Calculated properties

crystal; space group; case; theory; remark; result; experimental value
2H-WTe2; P6_3/mmc, No. 194; -; rVV10; -; V/N 27 Å³/atom; -
ordered Bi2S1.5Se1.5; C2/m, No. 12; two-dimensional (2D) nanosheet, 2L; PBE+D3(BJ); -; "average nearest-neighbor distance ⟨dNN⟩ 2.812 angstrom; thickness between the outermost atoms 16.33 angstrom; mean interlayer spacing ⟨d⟩ 9.384 angstrom"; -
GeTe; Ibam, No. 72; two-dimensional (2D) nanosheet, 2L; rev-vdW-DF2; -; energy of cleavage 0.2 J/m^2; -
naumannite (Ag2Se); -; (001) slab, t_film = 3.8 Å; PBEsol; -; electron affinity (EA) 4.0 eV; -
Ta2O5; Cmmm; (010) surface, 19.5 Å film; PBEsol; -; electron affinity (EA) 4.7 eV; Ta2O5 (phase not stated): electron affinity = 3.3 eV
SnSeS; Imma, No. 74; (110) slab, t_film = 8.0 Å; revPBE+D3(BJ); -; electron affinity (EA) 4.9 eV; -
Co2SbAsS2; P2_1, No. 4; -; MS2; doubtful: it includes the strain energy of another functional's geometry; mixing enthalpy with respect to P213 CoSbS and P213 CoAsS 26.63 meV atom⁻¹; -
RuCo2; C2/m; (100) surface, 9.0 Å film; PBEsol; -; workfunction 4.6 eV; -